Calculations on an epitaxial SrTiO3/Si(001) junction, with 4 added O atoms with r²SCAN+rVV10 (remark: it rests on a soft mode; an idealized interface; not checked against measurements) yield a static (relaxed-ion) inverse interfacial capacitance of 11.1 m²/F and an extra SiO₂-equivalent thickness with electronic and lattice screening of 3.8 angstrom.

Calculations on a film of PtSi(100) [Pnma] on AlN(10-10) [P63mc] with r²SCAN+rVV10 with HSE06 band edges (remark: this method failed a lab check: a barrier's change between two metals on one substrate) yield an electron Schottky barrier of 3.03 eV and a hole Schottky barrier of 2.61 eV.